DFT results

crystal, symmetry, case, method, volume [Å³/atom]
trigonal IrAgK2Cl6, "P-3m1, No. 164", +0.5% uniaxial strain along [1-100], GGA-PBEsol, 27.0